{"formula": "P substitutional for Si at the C11b MoSi2 (211) twin boundary", "case": "one solute atom per 0.85 nm²", "xc": "RPBE", "remark": "not checked against measurements", "impurity segregation energy at the most favourable site with respect to a substitutional lattice site in bulk MoSi2 (negative = exothermic) [eV]": -0.41}